Computed values

| Crystal | Space group | Method | Computed bandgap [eV] |
|---|---|---|---|
| La(CN₂)Br | P2₁/m, no. 11 | HSE06 | 4.5 |
| Hf4Rh5Pt | C2/m | r2SCAN | 0.0 |
| KTlWF₆ | P3̄1c, no. 163 | HSE06 | 1.9 |
| MnTi₂Se₄ | C2/m, no. 12 | r2SCAN | 0.0 |